{"formula": "α-cristobalite SiO2 (101) with silanol number αOH = 4.9 nm⁻² (single silanols)", "case": "C atom (in a molecule with no bond to the surface; bonded to H and 2 C; one of 5 alike) of intact adsorbed benzaldehyde, 0.61 nm⁻² coverage", "xc": "r²SCAN ΔSCF on r²SCAN+rVV10 geometries", "remark": "not checked against measurements", "core-level C 1s binding-energy shift (relative to C bonded to H and 2 C in gaseous benzaldehyde, a mean over 5 such atoms) [eV]": -0.18, "initial-state part of the C 1s shift (relative to C bonded to H and 2 C in gaseous benzaldehyde, a mean over 5 such atoms) [eV]": 0.54, "final-state (screening) part of the C 1s shift (relative to C bonded to H and 2 C in gaseous benzaldehyde, a mean over 5 such atoms) [eV]": -0.72}